First-principles data

We ran r²SCAN+U on lithium niobium vanadium oxide (Li3Nb4VO12) in P1, no. 1 and found that its formation energy is -2.80 eV per atom.
When BaAl3 intermetallic in Pmma, no. 51 is calculated with r²SCAN, the formation energy is -0.24 eV per atom.